Computed values

Formula  Space group  System  Theory  Result
triclinic Cu₁₅Al₁₆RhTe₁₆S₁₆  P1, triclinic  -  B3LYP  formation energy -0.80 eV per atom
triclinic NdYB₂N₄  P1, triclinic  -  DFT-r2SCAN  modulus of rigidity 77 GPa; Young's modulus E 199 GPa
Mg4NiRh6As6  Im-3m  -  DFT-r2SCAN  atomic volume 15.4 Å³ per atom
Mo9Al24H  Cm  no spin  DFT-r2SCAN  formation energy -0.35 eV per atom